| formula | symmetry | functional | remark | CBM effective mass [m₀] |
|---|---|---|---|---|
| Rb2AgTaS4 | Fddd | r2SCAN | doubtful | 1.80 |